Simulation summary

[DFT-r2SCAN] Ba1 Rh3 Si2 (P6/mmm, hexagonal): electric field gradient Vzz at Si = -2.12 ×10²¹ V/m², EFG asymmetry (Si) = 0.00
[DFT-r2SCAN] LiLa2AgO2S2 (P-4m2): electric field gradient Vzz at La = 9.26 ×10²¹ V/m², EFG asymmetry (La) = 0.12, magnitude of e²qQ/h at the La site = 46.1 MHz, max. NQR freq. (La) = 9.87 MHz, electric field gradient Vzz at S = -3.38 ×10²¹ V/m², EFG asymmetry (S) = 0.74
[r2SCAN+U] Ag1 Cs2 I6 Np1 (P-3m1, trigonal): electric field gradient Vzz at I = -10.8 ×10²¹ V/m², EFG asymmetry (I) = 0.95, magnitude of e²qQ/h at the I site = 179 MHz, max. NQR freq. (I) = 47.8 MHz
[r2SCAN+rVV10] C16H15NO2S (P-1, triclinic): electric field gradient Vzz at N = -7.13 ×10²¹ V/m², EFG asymmetry (N) = 0.73, magnitude of e²qQ/h at the N site = 3.52 MHz, max. NQR freq. (N) = 3.28 MHz, electric field gradient Vzz at S = 20.8 ×10²¹ V/m², EFG asymmetry (S) = 0.41
[r2SCAN+rVV10] Na2CaHgSb2 (Pmc21): electric field gradient Vzz at Ca = 0.68 ×10²¹ V/m², EFG asymmetry (Ca) = 0.77, magnitude of e²qQ/h at the Ca site = 0.674 MHz, max. NQR freq. (Ca) = 0.135 MHz
[DFT-r2SCAN] Co1 Mo1 Ni1 (Imm2, orthorhombic): electric field gradient Vzz at Mo = -0.43 ×10²¹ V/m², EFG asymmetry (Mo) = 0.52, magnitude of e²qQ/h at the Mo site = 0.229 MHz, max. NQR freq. (Mo) = 0.066 MHz, electric field gradient Vzz at Co = -5.74 ×10²¹ V/m², EFG asymmetry (Co) = 0.28
[DFT-r2SCAN] Ru3 Ta2 V1 (Cmmm, orthorhombic): electric field gradient Vzz at Ta = 6.32 ×10²¹ V/m², EFG asymmetry (Ta) = 0.12, magnitude of e²qQ/h at the Ta site = 484 MHz, max. NQR freq. (Ta) = 104 MHz, electric field gradient Vzz at V = -0.76 ×10²¹ V/m², EFG asymmetry (V) = 0.51
[r2SCAN+rVV10] In4 S4 Sn1 (Pa-3, cubic): electric field gradient Vzz at Sn = -0.112 ×10²¹ V/m², EFG asymmetry (Sn) = 0.00
[DFT-r2SCAN] Ba2LaRuO6 (R-3): electric field gradient Vzz at Ba = 2.85 ×10²¹ V/m², EFG asymmetry (Ba) = 0.05, magnitude of e²qQ/h at the Ba site = 16.3 MHz, max. NQR freq. (Ba) = 8.15 MHz, electric field gradient Vzz at La = 3.68 ×10²¹ V/m², EFG asymmetry (La) = 0.01
[DFT-r2SCAN] Ga1 Zn3 Zr3 (Imm2, orthorhombic): electric field gradient Vzz at Ga = 6.38 ×10²¹ V/m², EFG asymmetry (Ga) = 0.06, magnitude of e²qQ/h at the Ga site = 26.4 MHz, max. NQR freq. (Ga) = 13.2 MHz
[r2SCAN+rVV10] C15H10CdO6 (P2/c, monoclinic): electric field gradient Vzz at Cd = -7.87 ×10²¹ V/m², EFG asymmetry (Cd) = 0.48
[DFT-r2SCAN] Mn1 O1 Se6 Y4 (P63mc, hexagonal): electric field gradient Vzz at Mn = 0.65 ×10²¹ V/m², EFG asymmetry (Mn) = 0.03, magnitude of e²qQ/h at the Mn site = 5.20 MHz, max. NQR freq. (Mn) = 1.56 MHz, electric field gradient Vzz at O = 0.77 ×10²¹ V/m², EFG asymmetry (O) = 0.03
[DFT-r2SCAN] Ge1 Mg1 O6 W1 (P-31c, trigonal): electric field gradient Vzz at Mg = 0.099 ×10²¹ V/m², EFG asymmetry (Mg) = 0.00, magnitude of e²qQ/h at the Mg site = 0.478 MHz, max. NQR freq. (Mg) = 0.143 MHz, electric field gradient Vzz at Ge = 0.129 ×10²¹ V/m², EFG asymmetry (Ge) = 0.00
[DFT-r2SCAN] zircon (ZrSiO4): electric field gradient Vzz at O = 4.59 ×10²¹ V/m², EFG asymmetry (O) = 0.81, magnitude of e²qQ/h at the O site = 2.84 MHz, max. NQR freq. (O) = 0.775 MHz
[DFT-r2SCAN] Nb2 Ta1 V1 (P4/mmm, tetragonal): electric field gradient Vzz at Ta = -1.47 ×10²¹ V/m², EFG asymmetry (Ta) = 0.00, magnitude of e²qQ/h at the Ta site = 112 MHz, max. NQR freq. (Ta) = 24.1 MHz, electric field gradient Vzz at Nb = 0.69 ×10²¹ V/m², EFG asymmetry (Nb) = 0.00
[r2SCAN+U] O3 Sc1 Ti1 (R-3, rhombohedral): electric field gradient Vzz at Sc = 1.74 ×10²¹ V/m², EFG asymmetry (Sc) = 0.00, magnitude of e²qQ/h at the Sc site = 9.23 MHz, max. NQR freq. (Sc) = 1.98 MHz, electric field gradient Vzz at Ti = -6.99 ×10²¹ V/m², EFG asymmetry (Ti) = 0.00
[DFT-r2SCAN] Ir2 Mg1 Si2 (P4/nmm, tetragonal): electric field gradient Vzz at Mg = 0.60 ×10²¹ V/m², EFG asymmetry (Mg) = 0.00, magnitude of e²qQ/h at the Mg site = 2.91 MHz, max. NQR freq. (Mg) = 0.872 MHz
[DFT-r2SCAN] CaLaSn4 (Cmcm): electric field gradient Vzz at Ca = 0.66 ×10²¹ V/m², EFG asymmetry (Ca) = 0.71, magnitude of e²qQ/h at the Ca site = 0.654 MHz, max. NQR freq. (Ca) = 0.133 MHz, electric field gradient Vzz at La = 3.23 ×10²¹ V/m², EFG asymmetry (La) = 0.44
[r2SCAN+U] LuWO4 (I41/a): electric field gradient Vzz at O = -3.88 ×10²¹ V/m², EFG asymmetry (O) = 0.99, magnitude of e²qQ/h at the O site = 2.40 MHz, max. NQR freq. (O) = 0.637 MHz
[DFT-r2SCAN] Co6 Y12 Zn1 (Im-3, cubic): electric field gradient Vzz at Zn = 0.00 ×10²¹ V/m²
[r2SCAN+rVV10] Ba2In2Bi2Sb (C2/m): electric field gradient Vzz at Ba = 4.45 ×10²¹ V/m², EFG asymmetry (Ba) = 0.36, magnitude of e²qQ/h at the Ba site = 25.4 MHz, max. NQR freq. (Ba) = 13.0 MHz, electric field gradient Vzz at In = -3.58 ×10²¹ V/m², EFG asymmetry (In) = 0.14
[r2SCAN+U] Bi1 Fe1 Mn1 O6 Sr1 (R3, rhombohedral): electric field gradient Vzz at Sr = 2.37 ×10²¹ V/m², EFG asymmetry (Sr) = 0.00, magnitude of e²qQ/h at the Sr site = 17.5 MHz, max. NQR freq. (Sr) = 2.92 MHz, electric field gradient Vzz at Bi = -18.7 ×10²¹ V/m², EFG asymmetry (Bi) = 0.00
[DFT-r2SCAN] Fe1 Mg1 Sn2 (Cmcm, orthorhombic): electric field gradient Vzz at Sn = 13.1 ×10²¹ V/m², EFG asymmetry (Sn) = 0.54
[DFT-r2SCAN] Ca2Zn5Al3 (P-4m2): electric field gradient Vzz at Ca = 1.20 ×10²¹ V/m², EFG asymmetry (Ca) = 0.08, magnitude of e²qQ/h at the Ca site = 1.19 MHz, max. NQR freq. (Ca) = 0.254 MHz